{"formula": "F-43m GaSb containing 5.5×10²⁰ cm⁻³ of Se_Sb defects (3.12% of Sb sites)", "case": "periodic doping, neutral charge state, lattice vectors held at pristine r2SCAN+rVV10 values, SOC off", "xc": "r2SCAN", "remark": "not checked against measurements", "spectral weight kept by the unfolded band (at the Fermi surface) [%]": 58, "share of the band on Se (at the Fermi surface) [%]": 5.8, "share of the band on the replaced atom before doping (at the Fermi surface) [%]": 1.6}